Calculated properties

An O atom (neighbours Ga at 1.89 Å (which has 4 O), In at 2.06 Å (5 O), In at 2.07 Å (5 O); 2.47 Å from the defect) at interstitial H (charge -1; as H on metal; nearest metals Ga at 1.8 Å, Zn at 1.8 Å, Zn at 2.0 Å, Ga at 2.7 Å and In at 3.5 Å) in amorphous InGaZnO4 (cooled at 270 K/ps) was studied in LAK on r2SCAN geometries (remark: such values missed their lab check; a learned potential made the glass; usually not the lowest form at this charge), where its quadrupole coupling C_Q of ¹⁷O equals 5.85 MHz and its field-gradient asymmetry η equals 0.23.
An O atom (bonded to 2 Ga and 1 Zn at 1.80 to 1.96 Å) in a-InGaZnO (In:Ga:Zn = 1:3:2) (defect-free, melt-quenched sample 5) was studied in r2SCAN (remark: such values missed their lab check; a learned potential made the glass), where its quadrupole coupling C_Q of ¹⁷O equals 5.46 MHz and its field-gradient asymmetry η equals 0.47.
Within LAK on r2SCAN geometries, an O atom (bonded to 1 Ga and 2 Zn; 3.07 Å from the defect) at interstitial H (charge +1; as a hydroxyl; nearest metals Ga at 2.4 Å, Zn at 2.5 Å, Zn at 2.6 Å, Ga at 2.8 Å and Zn at 3.1 Å) in non-crystalline Ga-Zn oxide of metal composition Ga:Zn = 1:2 (remark: such values missed their lab check; a learned potential made the glass) is found to have a quadrupole coupling C_Q of ¹⁷O of 4.63 MHz.
An O atom (bonded to 2 In and 1 Ga; 3.53 Å from the defect) at interstitial H (charge -1; as H on metal; nearest metals In at 1.8 Å, In at 2.1 Å, In at 3.1 Å, In at 3.5 Å and In at 3.7 Å) in non-crystalline In-Ga oxide of metal composition In:Ga = 3:1 was studied in HSE06 on r2SCAN geometries (remark: such values missed their lab check; a learned potential made the glass; usually not the lowest form at this charge), where its quadrupole coupling C_Q of ¹⁷O equals 5.32 MHz.
Within r2SCAN, an O atom (bonded to 2 In and 2 Zn; 3.70 Å from the defect) at an O vacancy holding one H (charge +1; as H on metal; the missing O was bonded to 3 In and 1 Zn; nearest metals In at 1.9 Å, Zn at 2.0 Å, In at 2.5 Å, In at 3.1 Å and Zn at 3.5 Å) in a-InGaZnO (In:Ga:Zn = 4:2:3) (remark: such values missed their lab check; a learned potential made the glass; the sign means little, as η is near 1) is found to have a quadrupole coupling C_Q of ¹⁷O of -2.69 MHz and a field-gradient asymmetry η of 0.99.
Within r2SCAN, an O atom (bonded to 2 In and 2 Zn; 3.45 Å from the defect) at interstitial H (charge -1; as H on metal; nearest metals Zn at 1.7 Å, Zn at 1.8 Å, In at 2.1 Å, Zn at 3.1 Å and Zn at 3.7 Å) in amorphous In-Zn oxide (In:Zn = 1:2) (remark: such values missed their lab check; a learned potential made the glass; usually not the lowest form at this charge) is found to have a quadrupole coupling C_Q of ¹⁷O of -0.97 MHz and a field-gradient asymmetry η of 0.55.
An O atom (bonded to 2 In, 1 Ga and 1 Zn; 3.17 Å from the defect) at interstitial H (charge +1; as a hydroxyl; nearest metals Ga at 2.6 Å, Zn at 2.6 Å, Ga at 2.6 Å, Ga at 2.9 Å and Ga at 3.3 Å) in a-InGaZnO (In:Ga:Zn = 2:3:1) was studied in r2SCAN (remark: such values missed their lab check; a learned potential made the glass), where its quadrupole coupling C_Q of ¹⁷O equals -3.08 MHz and its field-gradient asymmetry η equals 0.11.
Within LAK on r2SCAN geometries, an O atom (bonded to 3 In; 2.39 Å from the defect) at interstitial H (charge -1; as H on metal; nearest metals Ga at 1.7 Å, In at 2.1 Å, In at 2.4 Å, Zn at 2.8 Å and In at 3.0 Å) in a-InGaZnO (In:Ga:Zn = 1:2:1) (remark: such values missed their lab check; a learned potential made the glass; usually not the lowest form at this charge; includes a lasting rearrangement of the glass) is found to have a quadrupole coupling C_Q of ¹⁷O of 5.73 MHz.
Within HSE06 on r2SCAN geometries, an O atom (bonded to 1 In, 1 Ga and 1 Zn; 3.14 Å from the defect) at interstitial H (charge -1; as a hydroxyl; nearest metals Zn at 2.3 Å, In at 2.5 Å, In at 2.8 Å, Zn at 2.8 Å and Ga at 3.1 Å) in a-InGaZnO (In:Ga:Zn = 1:1:2) (remark: such values missed their lab check; a learned potential made the glass; it may ionize in a larger cell; metals trap two of the electrons, and in HSE06 such forms are almost never as stable as charge +1; includes a lasting rearrangement of the glass) is found to have a quadrupole coupling C_Q of ¹⁷O of 5.39 MHz.
An O atom (bonded to 3 In at 2.02 to 2.15 Å) in a-InGaZnO (In:Ga:Zn = 5:1:3) (defect-free, melt-quenched sample 3) was studied in LAK on r2SCAN geometries (remark: such values missed their lab check; a learned potential made the glass), where its quadrupole coupling C_Q of ¹⁷O equals 4.29 MHz.
An O atom (bonded to 2 In and 1 Ga; 3.13 Å from the defect) at an O vacancy (charge 0; the missing O was bonded to 3 In; nearest metals In at 1.8 Å, In at 1.8 Å, In at 2.1 Å, Ga at 3.6 Å and Zn at 3.7 Å) in amorphous In-Ga-Zn oxide (In:Ga:Zn = 3:1:2) was studied in HSE06 on r2SCAN geometries (remark: such values missed their lab check; a learned potential made the glass), where its quadrupole coupling C_Q of ¹⁷O equals 5.39 MHz.
Within r2SCAN, an O atom (bonded to 3 Ga at 1.86 to 1.96 Å) (the higher in coupling of 2 such) in Ga$_{2}$O$_{3}$ (amorphous) (defect-free, melt-quenched sample 3) (remark: such values missed their lab check; a learned potential made the glass) is found to have a quadrupole coupling C_Q of ¹⁷O of 5.57 MHz and a field-gradient asymmetry η of 0.84.
Within HSE06 on r2SCAN geometries, an O atom (bonded to 3 In and 1 Ga; to 3 In without the defect; 2.67 Å from the defect) at interstitial H (charge -1; as H on metal; nearest metals In at 1.9 Å, In at 1.9 Å, In at 2.9 Å, Zn at 3.3 Å and Ga at 3.4 Å) in a-InGaZnO (In:Ga:Zn = 2:1:1) (remark: such values missed their lab check; a learned potential made the glass; usually not the lowest form at this charge) is found to have a quadrupole coupling C_Q of ¹⁷O of 4.20 MHz.
Within r2SCAN, an O atom (bonded to 4 Zn; 3.45 Å from the defect) at an O vacancy holding one H (charge +1; as H on metal; the missing O was bonded to 4 Zn; nearest metals Zn at 1.7 Å, Zn at 2.0 Å, Zn at 2.4 Å, Zn at 2.6 Å and Zn at 3.4 Å) in non-crystalline In-Zn oxide of metal composition In:Zn = 1:3 (remark: such values missed their lab check; a learned potential made the glass; includes a lasting rearrangement of the glass) is found to have a quadrupole coupling C_Q of ¹⁷O of -2.03 MHz and a field-gradient asymmetry η of 0.73.
An O atom (bonded to 4 In at 2.17 to 2.53 Å) in a-InGaZnO (In:Ga:Zn = 4:1:1) (defect-free, melt-quenched sample 1) was studied in LAK on r2SCAN geometries (remark: such values missed their lab check; a learned potential made the glass), where its quadrupole coupling C_Q of ¹⁷O equals 5.16 MHz.
An O atom (bonded to 1 Ga and 2 Zn at 1.81 to 1.96 Å) in amorphous In-Ga-Zn oxide (In:Ga:Zn = 1:3:6) (defect-free, quenched sample 4) was studied in LAK on r2SCAN geometries (remark: such values missed their lab check; a learned potential made the glass), where its quadrupole coupling C_Q of ¹⁷O equals 4.32 MHz.